First-principles data

## Si_Hf substitutional defect in the TiN(001)/m-HfO2(010)/TiN(001) heterostructure with 3.7 O/nm² in excess, 3.6 Å from the electrode's outer plane at interface 1, in the monoclinic HfO2, at a site bonded to 6 O, 9.4×10¹³ per cm²
DFT-r2SCAN results
remark: one site in one model
Bader charge transfer from defect to electrode, in electrons gained by the electrode: 0.09
Si–O bond length, the shortest bond of the Si atom: 1.61 Å
Q_Bader(Si): 3.31 e

## F on O's site in a stack of orthorhombic Hf0.5Zr0.5O2 between TiN(111) electrodes with 5.6 more O per nm², 1.3 Å from the electrode's outer plane at interface 2, at a site bonded to 3 Ti + 1 Zr, 6.3×10¹³ per cm²
DFT-r2SCAN results
remark: one site in one model
Bader charge transfer from defect to electrode, in electrons gained by the electrode: 0.46
F–Zr bond length, the shortest bond of the F atom: 2.24 Å
Q_Bader(F): -0.86 e

## interstitial B in a TiN(001)/m-ZrO2(010)/TiN(001) stack with an excess of 5.5 O per nm², 1.2 Å from the electrode's outer plane at interface 1, 9.2×10¹³ per cm²
DFT-HSE06 results
remark: one site in one model
Bader charge transfer from defect to electrode, in electrons gained by the electrode: 1.56
Q_Bader(B): 2.35 e

## V_O in an a-HfO2 stack with W(110) electrodes on both sides and 6.2 excess O/nm², 4.0 Å from the electrode's outer plane at interface 1, in the amorphous HfO2, at a site bonded to 4 Hf, 8.8×10¹³ per cm²
DFT-HSE06 results
remark: one site in one model; only metastable here
Bader charge transfer from defect to electrode, in electrons gained by the electrode: 0.00
shortest distance between Hf atoms across the vacancy: 3.20 Å

## Y_Al point defect in a-Al2O3 sandwiched by Mo(110) contacts, 2.7 Å from the electrode's outer plane at interface 1, at a site bonded to 4 O, 8.9×10¹³ per cm²
DFT-r2SCAN results
remark: one site in one model
Bader charge transfer from defect to electrode, in electrons gained by the electrode: -0.28
Y–O bond length, the shortest bond of the Y atom: 2.16 Å
Q_Bader(Y): 2.17 e

## La_Al point defect in a-Al2O3 sandwiched by Ru(0001) contacts, 2.8 Å from the electrode's outer plane at interface 1, at a site bonded to 3 O + 2 Ru, 10.5×10¹³ per cm²
DFT-HSE06 results
remark: one site in one model; the defect moves or rebonds away from this site; includes another atom's leaving its site; run without spin
Bader charge transfer from defect to electrode, in electrons gained by the electrode: 0.08
Q_Bader(La): 2.08 e

## oxygen vacancy in TaN(001)/amorphous Al2O3/TaN(001) capacitor stack with 4.8 nm⁻² of additional oxygen, 2.0 Å from the electrode's outer plane at interface 1, at a site bonded to 2 Al + 1 Ta, 8.0×10¹³ per cm²
DFT-r2SCAN results
remark: one site in one model; includes another atom's leaving its site
Bader charge transfer from defect to electrode, in electrons gained by the electrode: 0.87
shortest distance between Al atoms across the vacancy: 3.29 Å

## interstitial H in a heterostructure of amorphous HfO2 between Ti3AlC(001) electrodes, 0.9 Å from the electrode's outer plane at interface 1, 7.2×10¹³ per cm²
DFT-r2SCAN results
remark: one site in one model
Bader charge transfer from defect to electrode, in electrons gained by the electrode: -0.70
H–Al bond length, the shortest bond of the H atom: 1.79 Å
Q_Bader(H): -0.82 e